One CO2 molecule in amorphous SiOCN with 11 at.% H (Si40O40N18C10H14 model) was studied in rev-vdW-DF2 on r2SCAN+rVV10 geometries (remark: not checked against measurements; the glass is a bond-switching model; for the intact gas, which may also react with the glass), where its overall permeation barrier along the optimal minimum-energy path (MEP) through the glass, referenced to the isolated gas species (5-cell median) equals 0.76 eV and its median diffusion barrier over 5 cells (highest point on the lowest-barrier path through the glass, relative to the lowest-energy site) equals 1.26 eV. SiH3SiH2 on Si-precovered Ru(0001) (11.8 Si/nm²) (simulation cell of 1.02 nm² in the surface plane) was studied in optB88-vdW//rev-vdW-DF2 (remark: the same calculation in rev-vdW-DF2 missed its lab check on clean surfaces; the surface itself rearranges; the layer rearranges into a lower form than its reference), where its formation energy ΔE_f with respect to gaseous SiH4 and H2 equals -1.07 eV. The reaction Si2H6(g) → SiH3* + SiH3* (dissociative adsorption; SiH3 goes to the Si atom and SiH3 to the Sn atom) at the two atoms of one dimer (bare Si and bare Sn) on otherwise H-passivated Si(001)-2×1 surface (2.36 nm² slab cell) was studied in HSE06-D3(BJ)//r2SCAN+rVV10 with a CCSD(T) cluster correction (remark: r2SCAN+rVV10 missed its lab check on barriers; one fragment hasn't reached its own site; other bonds change too), where its ΔE‡_rev equals 0.51 eV. Within r2SCAN+rVV10, a C atom (in C12H14Hf; bonded to 3 C and Hf; C-C 1.41 to 1.49 Å, C-Hf 2.61 Å) of the adsorbed product of the step O-H* + O-Hf(MeCp)2(OMe)* → (O)2Hf(MeCp)2* + MeOH (earlier: Hf(MeCp)2Me(OMe) binds at O-H and loses Me as CH4) on hydroxylated monoclinic HfO2(-111), with 2.3 terminal OH and 2.3 bridging OH per nm² (coverage 0.76 per nm²) (remark: the product may have lower forms) is found to have a vertical distance above the highest heavy atom of the adsorbate-free surface of 1.7 Å. an isolated pair of neutral Y and Tc atoms (lowest electronic state found, the interaction energy over the bare nuclei's repulsion) was studied in scalar-relativistic r2SCAN (remark: not checked against measurements; r2SCAN's free Tc atom has a configuration that isn't the lowest in CCSD(T)), where its interatomic screening function at 1 Å separation equals 0.00763, its interatomic screening function at 1.1 Å separation equals 0.00507, its interatomic screening function at 1.2 Å separation equals 0.00333, its interatomic screening function at 1.3 Å separation equals 0.00213, its interatomic screening function at 1.4 Å separation equals 0.00130 and its interatomic screening function at 1.5 Å separation equals 0.000729. gas-phase CH3CH2I activation by Pt(CH3)2 through oxidative addition to yield Pt(C2H5)(CH3)2I was studied in ωB97M-V//ωB97X-D3(BJ), where its ratio of the Eckart tunneling-corrected to the uncorrected rate constant for the highest TS at 100 °C equals 1, its ratio of the Eckart tunneling-corrected to the uncorrected rate constant for the highest TS at 200 °C equals 1, its ratio of the Eckart tunneling-corrected to the uncorrected rate constant for the highest TS at 300 °C equals 1 and its ratio of the Eckart tunneling-corrected to the uncorrected rate constant for the highest TS at 400 °C equals 1. Within r²SCAN, an O atom (bonded to 1 In, 1 Ga and 1 Zn; 3.14 Å from the defect) at an O vacancy (charge 0; the missing O was bonded to 1 In, 1 Ga and 1 Zn; nearest metals Ga at 1.4 Å, Zn at 1.6 Å, In at 2.4 Å, Ga at 3.1 Å and In at 3.4 Å) in amorphous In-Ga-Zn-O (In:Ga:Zn = 1:3:2) (remark: such values missed their lab check; a learned potential made the glass) is found to have a ¹⁷O quadrupolar coupling constant C_Q of 5.56 MHz and an electric field gradient asymmetry parameter of 0.28. Within HISS, P substituting for O (P_O) in InGaZnO4 (IGZO) (space group P2/m, no. 10) (ordered-cation model, O site with local environment In×3, Zn×1, mean 2.12 Å, N↑ − N↓ equivalent to 1 μB at q = +6 and 0 μB at q = +5) (remark: it has rearranged away from the named sites; one charge is never the lowest (negative U); an unsure charge correction; such values missed their lab check) is found to have a relaxation energy in charge state +6, from the equilibrium geometry of charge state +5 of 1.13 eV, a mean number of phonons emitted (Huang–Rhys factor) on relaxing in charge state +6 from the charge +5 geometry of 45, an effective phonon energy at charge +6, +6/+5 configuration coordinate of 21 meV, a relaxation energy in charge state +5, from the equilibrium geometry of charge state +6 of 1.14 eV, a mean number of phonons emitted (Huang–Rhys factor) on relaxing in charge state +5 from the charge +6 geometry of 45 and an effective phonon energy at charge +5, +6/+5 configuration coordinate of 22 meV. Within RPBE//rev-vdW-DF2, decomposition of adsorbed CH3NH2 to adsorbed CH3 and adsorbed NH2 on the Ir(111) surface (remark: a stray imaginary mode, so a lower structure may lie near) is found to have an activation energy (E_a) relative to the adsorbed reactant state of 2.65 eV and an E_TS − E(gas-phase reactant) of 1.90 eV. Within GGA-PBEsol, wurtzite AlN co-doped with Ca (25% of cation sites) and Ge (25% of cation sites) (unstressed, disorder represented by a single Al24Ca12Ge12N48 quasirandom cell) (remark: not checked against measurements) is found to have an a-axis lattice constant of 3.285 Å and a c lattice parameter of 5.188 Å. Within r2SCAN ΔSCF on r2SCAN+rVV10 geometries, an F atom (bonded to 3 Mo of the surface) of reacted HF (split into F (on Mo) and H (on Mo)) on Mo(110) with half a monolayer of O adsorbed at three-fold hollows in a (2×1) pattern (at a coverage of 0.89/nm²) (remark: not checked against measurements; other products may be lower) is found to have a ΔBE(F 1s) vs. F bonded to H in HF(g) (adsorbate-free surface work function Φ added) of -4.49 eV, an initial-state term of ΔE_B(F 1s) relative to F attached to H in HF gas, after adding the work function Φ of the adsorbate-free surface of 1.11 eV and an electronic relaxation part of the work-function-corrected fluorine 1s XPS shift vs. F attached to H in HF vapour (Φ of the adsorbate-free surface added) of -5.60 eV. Within HSE, N at an interstitial site (N_i) in sapphire (aluminum oxide) (minimum-energy configuration at every charge state) (remark: the supercell may bias an open shell's anisotropy; not checked against measurements) is found to have a formation energy sensitivity to equibiaxial tensile strain in the (001) plane for the defect with charge 0, ∂E_form/∂ε of -306 meV/%, a dE_f/dε for uniaxial stress ∥ [100] (ε > 0 in tension, q = 0, min. over orientations) of -186 meV/% and a maximum ∂E_form/∂ε over orientations, uniaxial tension along [100] with lateral relaxation, charge state 0 of -66 meV/%. The reaction O-H* + AlMe3 → O-AlMe2* + CH4 (first ligand exchange) on a-SiO2 slab with a surface OH concentration of 4.1 per nm² (periodic cell with a 1.45 nm² cross section) was studied in transition-state theory on HSE06-D3(BJ)//r2SCAN+rVV10 (remark: r2SCAN+rVV10 missed its lab check on barriers; one patch of a glass that a learned potential made), where its log_10 k(100 °C) for barrier crossing by the adsorbed reactant (k in s⁻¹) equals 11.4, its log_10 k(200 °C) for barrier crossing by the adsorbed reactant (k in s⁻¹) equals 11.7, its log_10 k(300 °C) for barrier crossing by the adsorbed reactant (k in s⁻¹) equals 11.9 and its log_10 k(400 °C) for barrier crossing by the adsorbed reactant (k in s⁻¹) equals 12.1. One Ne atom in Si4O5N2 glass (one amorphous cell, at its Si6N1O5 ring bottleneck, nearest atom 2.07 Å from the center in the gas-free matrix, minimum penetrant–matrix distance Ne–O 2.35 Å) was studied in r2SCAN on r2SCAN+rVV10 geometries (remark: not checked against measurements; a learned potential made the glass), where its energy barrier for permeation from the gas phase to the highest saddle point on the most favourable path through the glass equals 0.78 eV and its overall diffusion barrier along the optimal minimum-energy path (MEP) through the glass, referenced to the lowest-energy site equals 0.84 eV. The [1-11]-oriented step edge on the (110) face of WSi2 (tungsten disilicide) (C11b structure, unreconstructed, one layer high, from the vicinal (2 1 -1) surface with terraces 5.9 Å wide, second lowest-energy edge termination in PBEsol at midway chemical potentials, whose least coordinated atom is Si with 5 neighbours, with 1 more Si atom per period than the crystal and its terraces would have, for the Si atom with 8 neighbours within 3.13 Å) was studied in GGA-PBEsol, where its displacement u_⊥ from the bulk lattice site (normal to the vicinal plane, positive outwards) equals -0.02 Å and its mean bond strain with respect to the bulk crystal equals -0.5 %. Zn substituting for Hf (Zn_Hf) in 1T-hafnium disulfide was studied in HSE, where its (0/-2) transition level above the valence band equals 0.58 eV and its (0/-2) transition level below the conduction band equals 1.25 eV. Br migration by the interstitial mechanism in HfZrO4 (space group Pc) (an ordered alloy, path: the lowest for long-range travel along one line, charge +1) was studied in r²SCAN (remark: a rival form or path lies close; not checked against measurements), where its minimum eigenvalue of ΔP_ij = P_ij(saddle) − ⟨P_ij(ground state)⟩, averaged over orientations, P being the elastic dipole tensor (positive for expansion) equals -15.0 eV, its ΔP_2 (ΔP_1 ≤ ΔP_2 ≤ ΔP_3), principal values of the saddle-point elastic dipole minus the orientation-averaged ground-state dipole, positive = expansive equals -7.1 eV and its max. principal value of the migration dipole tensor, transition state minus orientational average of the ground state (> 0 for expansion) equals 16.5 eV. Within r²SCAN, oxygen vacancy near the SiO2/GaN(1-100) interface (within a-SiO2, 5.4 Å beyond interface 2, first shell of 2 Si) (remark: one site in one model; the same calculation in HSE06 missed its lab check) is found to have a thermodynamic charge transition level ε(+2/0) referenced to the GaN valence band maximum of 0.11 eV. iPrOH adsorbed on θ-TaN(0001), with a full layer of NH in the places of the next N (molecular adsorption, coverage 1.12 nm⁻²) was studied in rev-vdW-DF2 (remark: not checked against measurements; an idealized termination), where its binding energy to the surface (negative if bound) equals -0.42 eV. As at an interstitial site (As_i) in Ge (germanium) (net charge -1 per defect, number density 1 x 10^20/cm^3, scattering by free charge carriers excluded) was studied in HSE06 (partly with r2SCAN force constants) + T-matrix and Boltzmann transport (remark: the same calculation in r2SCAN missed its lab check on dopants that give free carriers; from a small supercell, whose images affect the defect strongly), where its drop in κ_lat at T = 300 K equals 52 % and its excess thermal resistivity at 300 K equals 16 m K/kW. Within HSE06 on r2SCAN geometries, an O atom (neighbours Ga at 1.85 Å (which has 4 O), Ga at 1.85 Å (3 O), Zn at 1.98 Å (5 O); 3.0 Å from the defect) at an O vacancy (charge +1; the missing O was bonded to 1 Ga and 2 Zn; nearest metals Ga at 1.8 Å, Zn at 2.0 Å, Zn at 2.3 Å, Zn at 3.1 Å and Zn at 3.1 Å) in amorphous In-Ga-Zn-O (In:Ga:Zn = 1:1:4) (remark: not checked against measurements; a learned potential made the glass; this form is never the stable one in HSE06) is found to have a ¹⁷O isotropic hfcc of -47.9 MHz, a principal value of A(¹⁷O) with the smallest magnitude of -38.5 MHz, an intermediate-magnitude principal component of the oxygen-17 hyperfine interaction of -38.9 MHz and a principal ¹⁷O HFCC (largest in magnitude) of -66.5 MHz. Within rev-vdW-DF2 with HSE06 band edges, Sr substituting for In (Sr_In) in bixbyite indium(III) oxide (at the 8a Wyckoff position, CN = 6 (O), d_avg = 2.18 Å, Δμ_i = 0 for all exchanged species, referenced to the pure elements) (remark: not checked against measurements) is found to have a defect formation energy at mid-gap of -0.22 eV and a stable charge state q at midgap E_F of -1 e. Within B3LYP-D4/C-PCM, the second intermediate in the aqueous cleavage of the Si-O bond of Si(OH)3-OAs(OH)2 (a cluster model of arsenic-doped oxide) by water (3 further explicit waters, in pure water, associative path; at this point: adduct) is found to have a Si–O(leaving group) distance of 1.794 Å. Within RPBE on r2SCAN+rVV10 geometries, a short-circuited NbN(111)/Al0.75Y0.25N(0001)/NbN(111) capacitor with a wurtzite film and N-terminated electrodes (single-domain film of 8 cation layers, zigzag-chain ordering of the minority cation, abrupt interfaces, rocksalt NbN coherently strained to the film) (remark: not checked against measurements; the electrode is strained by up to 7.4%; an electrode reconstructed) is found to have an out-of-plane electric field in the film (negative when opposite to the polarization) of -1.6 MV/cm. The band of the symmetric Si-H stretch of SiH3 bonded to Sn (one mode per cell) at the reacting site after the step SiH4(g) → SiH3* + H* (at the two atoms of one dimer (bare Si and bare Sn)) on adsorbate-free Si(001)-(2x1) (lateral cell size 2.4 nm²) was studied in GGA-PBEsol (remark: not checked against measurements; the product may have lower forms; rough, from few k-points), where its infrared band strength per cell, summed over the two in-plane axes equals 70 km/mol. Within r2SCAN+rVV10, the coincidence interface of B20 CoSi(001) with two sheets of graphene (4:15 surface unit cell match, twist angle 15°, graphene strain 0.8% and -3%) (remark: the same calculation in r2SCAN missed its lab check; an idealized interface; the interface was relaxed in a higher electronic state) is found to have a work of adhesion of 0.43 J/m². Within rev-vdW-DF2, an ordered monolayer of the thiol C18H38S (R-SH → RS* + H*, R = octadecyl, H* on a surface anion) on adsorbate-free monoclinic ZrO2(-111) surface (2.25 × 10¹⁴ molecules/cm², 1 per cell) (remark: not checked against measurements) is found to have a reaction energy per molecule relative to the uncoated surface and gas-phase molecules (negative = favorable) of -2.87 eV and an area-normalised energy of reaction between the uncoated substrate and the vapour (negative when exothermic) of -6.5 eV/nm². Within scalar-relativistic r2SCAN, the Mg + Lu system (two neutral atoms in free space) (lowest potential curve found, separated-atom asymptote set to zero) (remark: not checked against measurements) is found to have an interaction energy ΔE_int at 0.25 Å of 8132.4 eV, an interaction energy ΔE_int at 0.3 Å of 5183.4 eV, an interaction energy ΔE_int at 0.35 Å of 3431.6 eV, an interaction energy ΔE_int at 0.4 Å of 2370.4 eV, an interaction energy ΔE_int at 0.45 Å of 1691.5 eV and an interaction energy ΔE_int at 0.5 Å of 1230.3 eV. the He + Fe system (two neutral atoms in free space) (energies in the center-of-mass system, collision at zero impact parameter, lowest state found) was studied in scalar-relativistic r2SCAN (remark: not checked against measurements), where its minimum interatomic separation R_min in a collision at 1 eV equals 1.601 Å, its minimum interatomic separation R_min in a collision at 3 eV equals 1.286 Å, its minimum interatomic separation R_min in a collision at 10 eV equals 0.993 Å, its minimum interatomic separation R_min in a collision at 30 eV equals 0.766 Å, its minimum interatomic separation R_min in a collision at 100 eV equals 0.533 Å and its minimum interatomic separation R_min in a collision at 300 eV equals 0.3634 Å. Within scalar-relativistic r2SCAN, the C + S system (two neutral atoms in free space) (interaction energy as a fraction of the bare internuclear repulsion, lowest state identified) (remark: not checked against measurements) is found to have an interatomic screening function at 0.8 Å separation of 0.0374, an interatomic screening function at 0.9 Å separation of 0.0229, an interatomic screening function at 1 Å separation of 0.0119, an interatomic screening function at 1.1 Å separation of 0.00408, an interatomic screening function at 1.2 Å separation of -0.00123 and an interatomic screening function at 1.3 Å separation of -0.00468. The etch step *PtCl2 + *Cl → PtCl3(g) (the Pt is an adatom, and takes Cl from the terrace) on Pt(111) with 0.9×10¹⁴ cm⁻² Cl adsorbed on the terrace (lateral cell area of 1.07 nm²) was studied in r2SCAN+rVV10 (remark: not checked against measurements; a higher saddle may lie on the way; its electronic state is in doubt), where its reaction barrier equals 0.65 eV and its reverse barrier from the adsorbed products equals 0.53 eV. the gas-phase dissociation MoCp(CO)2(NO)⁺ → Mo(CO)2(NO)⁺ + Cp was studied in ωB97M-V//ωB97X-D3(BJ) (remark: not checked against measurements; the double hybrid and the other functionals disagree), where its fragmentation energy at 0 K equals 4.28 eV.